With r2SCAN meta-GGA, we obtain for intermetallic BaAg3Cd2 in Cmmm a net spin moment of 0.00 μB/atom.

With r2SCAN meta-GGA, we obtain for Zr2Ti3Ge5O15 in Pmm2 a net spin moment of 0.00 μB/atom.

Calculations on cubic double perovskite Ba2YBiO6 with r2SCAN+rVV10 yield a net spin moment of 0.00 μB/atom.

Calculations on Ni5S8 (nickel sulfide) in F-43m with DFT (PBEsol) yield a net spin moment of 0.00 μB/atom.

Calculations on La4Co3O9 in Pnma with r2SCAN+U yield a net spin moment of 0.00 μB/atom.

With r2SCAN+D4, we obtain for AsO2 in Pnma a net spin moment of 0.00 μB/atom.

With r2SCAN meta-GGA, we obtain for Sm3GaS6 (samarium gallium sulfide) in Pnnm (remark: 4f moments left out) a net spin moment of 0.00 μB/atom.

With r2SCAN+rVV10, we obtain for alpha-Zr2N2S a net spin moment of 0.00 μB/atom.

Calculations on Y2GaSe (yttrium gallium selenide) in P6_3/mmc with r2SCAN+rVV10 yield a net spin moment of 0.00 μB/atom.

Calculations on Y3Sb2Se in Immm with r2SCAN meta-GGA yield a net spin moment of 0.00 μB/atom.

With r2SCAN meta-GGA, we obtain for intermetallic FeCoGa in P-3m1 a net spin moment of 1.31 μB/atom.

Calculations on Sr2CuGe2O7 in P-42_1m with r2SCAN meta-GGA yield a net spin moment of 0.00 μB/atom.

With r2SCAN meta-GGA, we obtain for TiRh4CdIn2 in I4/mmm a net spin moment of 0.00 μB/atom.

Calculations on thiospinel CuTi2S4 in Fd-3m with r2SCAN+rVV10 yield a net spin moment of 0.10 μB/atom.

With r2SCAN meta-GGA, we obtain for Fe4CoAl2 in R-3m a net spin moment of 1.58 μB/atom.

With r2SCAN meta-GGA, we obtain for intermetallic Ta7Fe6 in R-3m a net spin moment of 0.00 μB/atom.